According to rev-vdW-DF2//r2SCAN+rVV10, the reaction SiH3CH3(g) → SiH2CH3* + H* (dissociative adsorption) at the two atoms of one dimer (bare Ge and bare Ge) on clean Ge(001)-2×1 at an in-plane strain of −1.5% (2.48 nm² slab cell) (remark: not checked against measurements) has a ΔE_ads before reaction (negative if bound) of -0.40 eV and an energy of the product relative to the separated reactants of -1.20 eV. At the HSE06-D3(BJ)//r2SCAN+rVV10 level, the reaction SiH2(NEt2)2 → SiH2(NEt2)* + NEt2* (dissociative adsorption) on clean α-quartz SiO2(0001) terminated with Si–O–Si bridges (periodic cell with a 1.44 nm² cross section) (remark: not checked against measurements) shows a pre-reaction adsorption energy (negative = energetically favorable) of -0.71 eV. At the HSE06-D3(BJ)//r2SCAN+rVV10 level, the etch step (*N)2SiF2 + HF(g) → (*N)SiF3 + *NH (HF breaking the Si-N back bond; once the site has reacted with 1 HF) on amorphous Si3N4 with 4.3 NH2 and 4.3 NH per nm² (at the Si that starts bonded to F at 1.59, F at 1.61, N at 1.73 and N at 1.75 Å, whose 1.73 Å bond breaks, 1.16 nm² cell) (remark: not checked against measurements; a proton is already shared or passed in the adsorbed state; one patch of a glass that a learned potential made; one site of one small amorphous model; the surface is metastable, as it has a lower form) shows an energy of adsorption before reaction (negative = favourable) of -0.66 eV. According to r2SCAN+rVV10, the etch step CH3F(g) → CH3 (on 1 O) + F (on 1 Al) (CH3F breaking its C-F bond) on bare α-Al2O3(1-102) (1.22 nm² cell) (remark: not checked against measurements) has an energy of adsorption before reaction (negative = favourable) of -0.93 eV and an E(product) − E(separated reactants) of -1.69 eV.